Calculated properties

K(NH3)OH in C2/m by r2SCAN+rVV10 -> volume 10.4 Å³/atom
MnPSe3 in C2/m by r2SCAN+rVV10 shifted to the HSE06 gap -> refractive index at 589 nm normal to the ab plane 2.55, refractive index n_b at 589 nm 3.13, refractive index at 589 nm for light polarized along a 3.14
LaMgMnSnO6 in Pc by r2SCAN+U -> computed smallest direct band-gap energy E_g,dir 1.69 eV, bandgap calculated with spin–orbit coupling (SOC) 1.68 eV
Sr2YBiCu2O7 in Ima2 by DFT-HSE06 -> maximum magnitude of the atomic-sphere moment μ(Cu) 0.68 μ_B
Sr3AlP3 in Cmce by r2SCAN+rVV10 -> 11 component of the elastic stiffness tensor in Voigt notation 98.0 GPa, 12 component of the elastic stiffness tensor in Voigt notation 33.5 GPa, 13 component of the elastic stiffness tensor in Voigt notation 24.9 GPa, 22 component of the elastic stiffness tensor in Voigt notation 84.9 GPa, 23 component of the elastic stiffness tensor in Voigt notation 37.7 GPa, 33 component of the elastic stiffness tensor in Voigt notation 105 GPa
Cs3Ta(O2)4 in I-42m by DFT-r2SCAN -> hole eff. mass (ab plane) 6.4 m₀
Sr2PdGa3Ge4 in P-4m2 by DFT-r2SCAN -> shortest Ga–Ge bond length 2.52 angstrom, shortest Pd–Ge bond length 2.61 angstrom, shortest Sr–Pd bond length 3.39 angstrom
KTlF3 in P-1 by DFT-r2SCAN -> energy separation between the two highest valence bands 1.56 eV